First-principles data

Formula  Symmetry  System  Method  Remark  Result
self-trapped holes (a peroxide at charge +2) in amorphous In-Ga-Zn oxide (In:Ga:Zn = 10:1:1)  -  on atoms within a few Å of an O site at the top of the valence band, originally bonded to Zn at 1.87 Å, In at 2.05 Å, In at 2.32 Å, Fermi level at the conduction band minimum, against the perfect film  HSE06 (relaxed in HSE06)  a learned potential made the glass; not checked against measurements, and a related check on crystals missed; one site in one model  ΔEf (charge +2) 2.27 eV
aqueous conversion of [Cu(HS)(H2O)4]⁺ (square pyramidal, doublet) to [Cu(HS)(H2O)3]⁺ (square planar, doublet)  -  balanced by liquid water; ligand, in any protonation state: sulfide  r2SCAN-D4/SMD//B3LYP-D4 with no outer waters  not checked against measurements  standard free energy change ΔG° at 25 °C 10.5 kJ mol⁻¹
AuLaSb2  P4/nmm  r2SCAN lattice parameters and atomic positions  r2SCAN + spin-orbit coupling  without dispersion, so weakly bound layers or chains may lie too far apart  ⟨vF⟩ 9.73 ×10⁵ m/s
clean molybdenum (110) surface  -  reaction [C4H7O]* + HfCl4 → Cl* + [C4H7O]HfCl3* at a full inhibitor layer of butanal (bound by butanal → C4H7O* + ½ H2; 5.9 per nm²), less one molecule per cell,, 10 Pa gas pressure, 1.54 nm² cell  transition-state theory on rev-vdW-DF2//r2SCAN+rVV10  not checked against measurements; an inhibitor lifts off the surface, over an unknown barrier; an unconfirmed saddle; includes a rearrangement of the surface; the top may be a constrained point on the way into the layer; with estimated vibrations  activation energy of the reaction from the adsorbed state, from the local Arrhenius slope at 250 °C 0.68 eV; log k (base 10, k in s⁻¹) for the surface reaction from the adsorbed state at 250 °C 6.0; log10 of the rate constant of the reverse reaction in s⁻¹ at 250 °C 6.3; log10 of the one-way (forward) rate per site in s⁻¹ at 250 °C, with no reverse reaction -4.4
gaseous Ga(C2H5)F2  -  -  ωB97X-D3(BJ)  -  net dipole moment 3.73 D
elemental tantalum  Im-3m  P_{Ta} defect  r2SCAN  not checked against measurements  ΔEf relative to the most stable P site 0.00 eV
silicon-doped, cation-deficient GaN, hexagonal BN-like polymorph with planarity enforced, 18.8% dopant and 6.25% compensating vacancies on cation sites  -  zero pressure, one Ga36Si9N48 SQS  r2SCAN+rVV10  -  mean Bader net atomic charge on gallium 1.71 e; mean Bader net atomic charge on silicon 3.15 e; mean Bader net atomic charge on nitrogen -1.88 e
an extra Cu atom in borophosphosilicate glass with three B and two P to 14 Si  -  Fermi level at mid-gap  PBEsol on r2SCAN geometries  not checked against measurements; the glass is a bond-switching model  stable charge state q 1 e
vapor-phase oxidative addition reaction between Rh(acac)(CO) and NH3 yielding RhH(acac)(NH2)(CO)  -  acac: acetylacetonate  transition-state theory with Eckart tunneling on r2SCAN-D4//ωB97X-D3(BJ)  the same calculation in ωB97M-V missed its lab check on rates; may be far slower at low pressure; the pair may be trapped as a complex  log10(k∞/cm³ molecule⁻¹ s⁻¹) at 100 °C -10.0; log10(k∞/cm³ molecule⁻¹ s⁻¹) at 200 °C -10.7; log10(k∞/cm³ molecule⁻¹ s⁻¹) at 300 °C -11.2; log10(k∞/cm³ molecule⁻¹ s⁻¹) at 400 °C -11.4
CH on Si-terminated t-MoSi2(112)  -  surface cell area 1.24 nm²  optB88-vdW//rev-vdW-DF2  not checked against measurements; the surface itself rearranges  average formation energy per adsorbate with respect to CH4 and H2 gases, 4.8 adsorbates/nm² 1.01 eV; average formation energy per adsorbate with respect to CH4 and H2 gases, 6.5 adsorbates/nm² 1.05 eV; average formation energy per adsorbate with respect to CH4 and H2 gases, 8.1 adsorbates/nm² 1.12 eV; average formation energy per adsorbate with respect to CH4 and H2 gases, 10.5 adsorbates/nm² 1.28 eV; average formation energy per adsorbate with respect to CH4 and H2 gases, 12.1 adsorbates/nm² 1.48 eV
C2H2 adsorbed on Ni-terminated δ-Ni2Si(100) (axes b < a < c)  -  -  detailed balance with unit sticking on RPBE//rev-vdW-DF2  the same calculation in rev-vdW-DF2 missed its lab check on binding energies  desorption rate constant at 200 °C, log10(k/s⁻¹) 2.6; desorption rate constant at 300 °C, log10(k/s⁻¹) 5.2; desorption rate constant at 400 °C, log10(k/s⁻¹) 6.9
O-deficient orthorhombic Pca2_1 Hf0.25Zr0.75O2 with uncompensated vacancies on 4.69% of the O sites  -  fully relaxed, one Zr24Hf8O61 special quasirandom structure (SQS), single-domain, x_1 along the long axis and x_3 along P, with P referenced to fluorite  PBEsol  not checked against measurements  piezoelectric coefficient d33 -5.3 pm/V; piezoelectric coefficient d31 -1.0 pm/V; piezoelectric coefficient d32 -2.4 pm/V; piezoelectric coefficient d15 -2.5 pm/V; piezoelectric coefficient d24 8.8 pm/V; d33,f (clamped film, along c) -6.55 pm/V
W  Im-3m  interstitial C  r2SCAN + defect scattering theory  spin-orbit coupling would change it  residual resistivity increase per at.% of defects, dilute limit 7.76 μΩ cm per at.%
GaN(0001), with three Cl for every four top Ga atoms  -  etch step *GaCl2 + *N + HF(g) + HF(g) → *GaCl2-F + *N-H + HF(g) (HF splitting its H-F bond over GaCl2 and N, with a second HF as the proton's relay), 1.05 nm² surface cell  RPBE//r2SCAN+rVV10  not checked against measurements; other bonds change too; the polar slab has an unscreened field; the product isn't quite the equation's  overall reaction energy, separated reactants to separated products 1.51 eV; reaction energy before product desorption, relative to the separated reactants 1.89 eV
the aqueous cleavage of the Si-N bond of Si(NH2)2F-NHSiH3 (a cluster model of silicon nitride) by OH⁻ with N(CH3)4⁺  -  3 further explicit waters, etchant at 1 mol/L, its parts already together, associative path  r2SCAN-D4/SMD//B3LYP-D4  this method missed its lab check  ΔGRC relative to isolated reactants (T = 25 °C) 21.7 kJ mol⁻¹; ΔG‡(TS1) vs. separated reactants (Si–O formation + H transfer, 25 °C) 41.6 kJ mol⁻¹; free energy of intermediate 1 (adduct) at 25 °C with respect to the separated reactants -12.2 kJ mol⁻¹; ΔG‡(TS2, H transfer) measured from the separated reactants at 25 °C 23.2 kJ mol⁻¹; Gibbs free energy of the second intermediate (adduct) relative to the separated reactants at 25 °C 24.2 kJ mol⁻¹; G(product complex) − G(separated reactants) at 25 °C -36.7 kJ mol⁻¹
reaction Al(hfac)(CH3)2* → Al(CH3)2* + hfac* on Ru(0001)  -  hfac: hexafluoroacetylacetonate  harmonic transition-state theory on RPBE//rev-vdW-DF2  only an estimate, as no saddle converged; further bonds break past the saddle; the reactant is unbound in this method, so this means little  log₁₀ of the forward rate constant kf (s⁻¹) at 200 °C 5.4; log₁₀ of the forward rate constant kf (s⁻¹) at 300 °C 6.9; log₁₀ of the forward rate constant kf (s⁻¹) at 400 °C 8.1